First-principles data

| Formula | System | Theory | Mean Bader charge on Mg atoms [e] | Mean Bader charge on Hf atoms [e] | Mean Bader charge on Zr atoms [e] | Mean Bader charge on O atoms [e] |
|---|---|---|---|---|---|---|
| Hf0.5Zr0.5O2 + 6.25 at.% Mg (cation basis), orthorhombic Pbca, antipolar, with 3.12% of O sites empty to balance the dopant charge | clamped to the polar phase's (111) plane at -2% biaxial strain, in its own lowest orientation, one quasi-random Hf15Zr15Mg2O62 cell | r2SCAN+rVV10 | 1.77 | 2.72 | 2.68 | -1.36 |